Simulation summary

Q: What does r2SCAN give for Hf$_{6}$Co$_{4}$SiGe$_{5}$ (space group Cm)?
A: The average distance from Si to its 9 nearest neighbors is 2.583 Å and the average distance from Ge to its 9 nearest neighbors is 2.681 Å.

Task: estimate the r2SCAN result for Sc2Mn2PbSi (space group Imma).
Answer: average distance from Si to its 9 nearest neighbors 2.807 Å

Task: estimate the r2SCAN result for Sr4Pb4Si3Ge (space group Pm).
Answer: average distance from Si to its 9 nearest neighbors 3.238 Å and average distance from Ge to its 9 nearest neighbors 3.258 Å